Computed values

Task: estimate the B3LYP-D4/C-PCM with 12 explicit outer waters result for Ca(H2O)8²⁺ (aq) (square antiprismatic, singlet).
Answer: average Ca–O distance to the coordinated water molecules 2.514 angstrom, number of hydrogen bonds donated to outer-sphere water molecules 13 and number of solute–outer water hydrogen bonds with the solute as acceptor 5